DFT results

According to DFT (r2SCAN), a (110) film of Zr2NbAg (about 7 Å thick, with Cd for the outermost Ag) has a N(E) within ~0.2 eV of E_F of 1.166 states/eV per atom.
At the DFT (r2SCAN) level, a (100) slab of LaRhSb2 (thickness ≈ 13 Å, indices referred to the ordered cell, Lu substituted for the outermost La) shows a N(E) within ~0.2 eV of E_F of 0.668 states/eV per atom.